Formula, Space group, Theory, net magnetization [μ_B/atom]
NaMnHfS3, "P21/m, monoclinic", DFT (r2SCAN), 0.00
Rb3NpBr6, "P21/c, monoclinic", r2SCAN+U, 0.40
La8PdAs3Te4, R-3m, r2SCAN+rVV10, 0.11
Sc2AuAl, "Amm2, orthorhombic", DFT (r2SCAN), 0.07
Fe4Ru8Ga3Ge, "R-3m, rhombohedral", DFT (r2SCAN), 0.00
CoRh4CuGa2, "P4/mmm, tetragonal", DFT (r2SCAN), 0.46
Y3ZrFe8, "R3m, rhombohedral", DFT (r2SCAN), 1.17
Ti2CuZn, "Fm-3m, cubic", DFT (r2SCAN), 0.42
Ba6Sr16Ca7, "I4/mmm, tetragonal", DFT (r2SCAN), 0.00
TaMnFe2C, "P4/mmm, tetragonal", DFT (r2SCAN), 0.00
K3U3GeS8, R-3m, r2SCAN+rVV10, 0.47
Sc3TiPd4, "I4/mmm, tetragonal", DFT (r2SCAN), 0.08